First-principles data

formula  space group  method  remark  energy relative to the trigonal prismatic (2H) structure [meV/atom]
WTe2  Pa-3  DFT (r2SCAN)  doubtful: it includes the strain energy of another functional's geometry  505.5